Simulation summary

formula; symmetry; system; functional; work function [eV]
Ag2 Ga1 Pd1 Y4; R-3m; (10-11)-oriented surface, outermost layer Pd, subsurface Y; DFT-r2SCAN; 3.22
Cu1 Ni3 Si2 Sr2; P3m1; (10-10)-oriented surface, outermost layer a half-occupied layer of SrNi2, subsurface SrNiCu; DFT-r2SCAN; 3.09
Cu2 Se3 Sn1 Te1 Zn1; Cm; (20-1)-oriented surface, outermost layer Sn, subsurface ZnSe2; r2SCAN+rVV10; 5.20
Ca2NiAl3; P63/mmc; (0001) surface, ending in half a plane of Ni over Ca; DFT-r2SCAN; 2.10
Ag1 Mg11 Sr1; C2/m; (001)-oriented surface, outermost layer 2 Mg, subsurface 2 Mg and MgAg; DFT-r2SCAN; 3.57
Au1 Ca1 Mg4; Pmma; (100)-oriented surface, outermost layer Mg, subsurface CaMgAu; DFT-r2SCAN; 3.35
B4 Os1 Tm1; Pbam; (100)-oriented surface, outermost layer B (out of TmOsB), subsurface B, TmOs (out of TmOsB) and B; DFT-r2SCAN; 4.38
ordered ScSe0.5S0.5; R3m; (0001)-oriented surface, outermost layer Sc, subsurface S; DFT-r2SCAN; 4.03
GdIr2; Fd-3m; (110) surface, ending in GdIr over Ir; DFT-r2SCAN; 3.50
SrHgSn; P63mc; (10-12) surface, ending in Sn over Hg and 2 Sr; DFT-r2SCAN; 3.74
Ni2 Sb1 Zr1; P63/mmc; (10-10)-oriented surface, outermost layer Ni2Zr, subsurface Ni2Zr; DFT-r2SCAN; 4.11
YIrGa; Pnma; (001) surface, ending in Y over Ir; DFT-r2SCAN; 2.93
TaTe3; Cmcm; (010) surface, ending in Te over 2 Te; r2SCAN+rVV10; 4.97
C3 Mo2 Y2; C2/m; (100)-oriented surface, outermost layer a half-occupied layer of C, subsurface Y; DFT-r2SCAN; 4.28
Ge1 P3 S4 Y8; R-3m; (10-11)-oriented surface, outermost layer a half-occupied layer of Y, subsurface P2S2; DFT-r2SCAN; 2.91
4H-barium rhodate; -; (10-10)-oriented surface, outermost layer a half-occupied layer of Ba2O2, subsurface 2 O; DFT-r2SCAN; 3.45
Nb1 S1 V2; Cmcm; (100)-oriented surface, outermost layer Nb1 S1 V2, subsurface Nb1 S1 V2; DFT-r2SCAN; 3.59
Dy1 In1 Pd1; P-62m; (11-20)-oriented surface, outermost layer 2 In, subsurface 3 Pd; DFT-r2SCAN; 3.96
C1 Ga2 Mn6; P4/mmm; (001)-oriented surface, outermost layer MnGa, subsurface 2 Mn; DFT-r2SCAN; 4.08
Ti4InGaN2; P-6m2; (10-11) surface, ending in Ga over Ti and N; DFT-r2SCAN; 4.02
Er2 Ge5 Ru3; Ibam; (110)-oriented surface, outermost layer a half-occupied layer of Er, subsurface Ge; DFT-r2SCAN; 3.82
SrCa2LaAu4; R-3m; (10-11) surface, ending in half a plane of Sr over Au; DFT-r2SCAN; 2.92
Ca2 Ni1 Rh1 Sn4; Amm2; (010)-oriented surface, outermost layer Ca2 Ni1 Rh1 Sn4, subsurface Ca2 Ni1 Rh1 Sn4; DFT-r2SCAN; 3.99
Al5 Mg1 Rh6; Immm; (100)-oriented surface, outermost layer Al5 Mg1 Rh6, subsurface Al5 Mg1 Rh6; DFT-r2SCAN; 4.65
Cu1 Hf1 Ni1 Pt1; I-4m2; (101)-oriented surface, outermost layer a half-occupied layer of Ni, subsurface Hf; DFT-r2SCAN; 3.95
Ir2 Mg1 Ta1; I4/mmm; (101)-oriented surface, outermost layer Ir, subsurface Ta; DFT-r2SCAN; 4.96
Ca2 Ga1 Pd2; C2/c; (110)-oriented surface, outermost layer Ca, subsurface Pd; DFT-r2SCAN; 2.53
Ga1 N1 Zr3; Cmcm; (010)-oriented surface, outermost layer 2 Zr, subsurface Zr; DFT-r2SCAN; 3.93
La1 O6 Pt1 Sr2; P21/c; (010)-oriented surface, outermost layer O, subsurface O and Sr; DFT-r2SCAN; 5.09
Mo3 V1 Zr2; R-3m; (0001)-oriented surface, outermost layer 3 Mo, subsurface Zr; DFT-r2SCAN; 4.63
Cd1 Cu2 Se2 Sn1 Te2; Fmm2; (010)-oriented surface, outermost layer Cu2Te2, subsurface CdSnSe2; r2SCAN+rVV10; 5.37
Li13 Sn5; P-3m1; (10-10)-oriented surface, outermost layer a half-occupied layer of Li4Sn2, subsurface Li5Sn; DFT-r2SCAN; 3.43